According to one-shot HSE06 on r2SCAN+rVV10 orbitals and geometries, a vacuum-separated Hf0.5Zr0.5O2 (201) slab containing 8 cation planes and constructed from the antipolar orthorhombic structure (space group Pbca) (Miller indices referred to a 10.0 × 5.2 × 5.1 Å cell, alternating Hf and Zr planes, 3 H2O adsorbed per 75 Å² cell on each surface) (remark: not checked against measurements; sensitive to the arrangement of H; the k-mesh can miss a band edge) has an electron affinity from the bulk band edge for the surface with the higher vacuum level of 2.35 eV and an electron affinity χ of the lower-E_vac face, referenced to the bulk conduction band minimum of 2.00 eV.
According to one-shot HSE06 on r2SCAN+rVV10 orbitals and geometries, a slab model of the orthorhombic Pca21 ZrO2 (011) surface (free-standing, 12 cation layers) (polar axis [001], coverage of 3 H2O per 38 Å² on each face, with 1 H⁺ per 38 Å² shifted from the positive face to the negative face) (remark: not checked against measurements; some molecules are loosely bound and turn easily; sensitive to the arrangement of H; the k-mesh can miss a band edge) has an electron affinity (EA) on the face with positive polarisation charge of 1.20 eV and an electron affinity of the negative polar surface of 1.77 eV.
At the r2SCAN+rVV10 level, a vacuum-separated HfO2 (100) slab containing 6 cation planes and constructed from the antipolar orthorhombic structure (space group Pbca) (planes indexed using lattice constants 10.0, 5.2, 5.0 Å, after adsorption of 2 NH3 on each face of the 26 Å² cell) (remark: not checked against measurements; the lowest empty level may be a vacuum state; sensitive to the arrangement of H; the k-mesh can miss a band edge) shows an electron affinity averaged over both surfaces of 0.44 eV.
At the one-shot HSE06 on r2SCAN+rVV10 orbitals and geometries level, a free-standing (101) film of 6 cation layers cut from anatase (I41/amd) TiO2 (2×1 cell, bare, doped with 2 Al for Ti and 1 O vacancy per 39 Å² cell, dopants in the second cation layer) (remark: not checked against measurements; one-shot gaps come out too wide in this compound; the k-mesh can miss a band edge) shows an E_vac − E_CBM at the surface near the dopants of 4.31 eV, a χ (surface far from the dopants) of 4.18 eV and a calculated VBM–CBM gap (counting any surface states) of 4.20 eV.
According to one-shot HSE06 on r2SCAN+rVV10 orbitals and geometries, a free-standing (0001) film of 4 cation layers cut from hexagonal (P-3m1) La2O3 (indexed on a 3.9 × 3.9 × 6.1 Å cell, 2×2 cell, with 3 NH3 taken up on each face per 53 Å² cell) (remark: not checked against measurements; sensitive to the arrangement of H; the k-mesh can miss a band edge) has an electron affinity from the bulk CBM, averaged over both surfaces of -0.91 eV.
At the HSE06 on r2SCAN+rVV10 geometries level, a free-standing (100) film of 6 cation layers cut from cubic (fluorite, Fm-3m) CeO2 (with 1 × (3 O replaced by 2 N) on each face per 29 Å² cell) (remark: not checked against measurements; the k-mesh can miss a band edge) shows an electron affinity from the bulk CBM, averaged over both surfaces of 2.70 eV.
At the r2SCAN+rVV10 level, a (100) slab in vacuum with 8 cation layers cleaved from bulk rock-salt ZnO (space group Fm-3m) (2×2 slab, coverage of 2 HF per 36 Å² on each face) (remark: not checked against measurements; sensitive to the arrangement of H; the k-mesh can miss a band edge) shows an electron affinity from the bulk CBM, averaged over both surfaces of 2.74 eV.